DFT results

| crystal | symmetry | case | theory | remark | result |
|---|---|---|---|---|---|
| beta-Ga2O3 | C2/m | P on O's site, on the O site with 4 Ga neighbours at a mean 2.01 Å, net spin 0 μB at charge +5 and 1 μB at charge +4 | HISS | it has rearranged away from the named sites; the same atoms are lower as another defect; one charge is never the lowest (negative U); an unsure charge correction; from an extrapolated curve; such barriers missed their lab check, and real ones can be far lower | Eb,n (classical, CC diagram, q = +5 before capture) 0.00 eV; activation barrier for capture of an electron at charge +5, Marcus model 0.01 eV |
| monoclinic zirconium oxide | No. 14 | Ga(Zr), charge +2, spin 3/2, about C1 symmetry, nucleus: O with 3 Zr at 2.09 to 2.17 Å and 1 O at 2.30 Å, 5.15 Å from the atom with the most spin | r²SCAN on HSE06 geometries | a lower, rearranged state exists; in a test radical the isotropic part was over 25% off the all-electron value | isotropic hyperfine interaction with the oxygen-17 nucleus -20.3 MHz; ¹⁷O anisotropic hfi parameter (A∥ − a)/2 -16.6 MHz |
| clean (10-10)-oriented AlN surface | - | reaction Ga(CH3)3(g) → Ga(CH3)2* + CH3* (dissociative adsorption; Ga(CH3)2 goes to the N atom and CH3 to the Al atom) at two top atoms that face each other across a trough (bare Al and bare N), surface cell area 1.23 nm² | r²SCAN+rVV10 | not checked against measurements | energy change on going from the separated reactants to the product -2.55 eV |
| Ge(100)-(2×1):H, one H per surface dimer atom | - | reaction Ge-H* + Ti(OiPr)4 → Ge-OiPr* + TiH(OiPr)3 (ligand's swap with surface hydrogen), surface cell area 1.28 nm² | rev-vdW-DF2//r²SCAN+rVV10 | not checked against measurements | adsorption energy before reaction (negative if bound) -0.72 eV; net reaction energy including product desorption, from separated reactants to separated products 1.25 eV; reaction energy from separated reactants to separated products, best site found 1.15 eV; energy change from separated reactants to products still adsorbed on the surface 0.46 eV; energy cost of desorbing the gaseous product from the surface 0.79 eV |
| HfO2/SiO2 on Si(001) | - | Hf atom (bonded to 6 O at 1.98 to 2.44 Å; 2.5 Å from the defect's centre; 1.3 Å into the amorphous HfO2 from the SiO2/HfO2 interface nearest the channel's upper face) at an O vacancy (charge 0; 0.1 Å into the amorphous HfO2 from the SiO2/HfO2 interface nearest the channel's upper face) in a stack | r²SCAN ΔSCF on HSE06 geometries | atoms' shifts narrowly missed their lab check; one small model of the interface; includes a wider rearrangement of the stack; atoms move off their sites; without the defect, a final state kept from drawing electrons into an empty level; a final state kept from drawing electrons into an empty level; the frozen core made Hf's shifts 21% too large in test molecules | Hf 4f CLS vs. the same atom with the defect absent 0.28 eV |
| first intermediate in the aqueous cleavage of the Ge-Si bond of Ge(OH)2-Si on an edge of a ten-atom cage cut from silicon and capped with H, as on a (100) face, with Si elsewhere (a cluster model of SiGe) by OH⁻ | - | 3 further explicit waters, etchant at 1 mol/L, associative path; at this point: adduct | ωB97M-V/SMD//B3LYP-D4 | - | Wiberg bond order (WBO) of the germanium–silicon bond to the leaving group 0.91; IAO charge on the central Ge atom 0.91 e; leaving-silicon IAO charge 0.03 e |
| pristine Ir(111) | - | Ir atom (bonded to 6 O) of intact adsorbed Ir(acac)3, surface concentration Γ = 0.63 nm⁻² | r²SCAN ΔSCF on r²SCAN+rVV10 geometries | not checked against measurements; less sure for a transition metal in a compound | core-level Ir 4f7/2 binding-energy shift (relative to Ir bonded to 6 O in gaseous Ir(acac)3, after adding the adsorbate-free surface's work function) 0.05 eV; initial-state part of the Ir 4f7/2 shift (relative to Ir bonded to 6 O in gaseous Ir(acac)3, after adding the adsorbate-free surface's work function) 2.07 eV; final-state (screening) part of the Ir 4f7/2 shift (relative to Ir bonded to 6 O in gaseous Ir(acac)3, after adding the adsorbate-free surface's work function) -2.02 eV |
| c-boron nitride | - | C(B)-H(i) pair, charge +1, spin 1/2, about C3v symmetry, nucleus: B with 4 N at 1.54 to 1.62 Å, 2.58 Å from the atom with the most spin, mean of 6 alike | r²SCAN on HSE06 geometries | - | CQ(¹¹B) 0.79 MHz; N↑ − N↓ in the atom's Voronoi cell 0.006 electrons |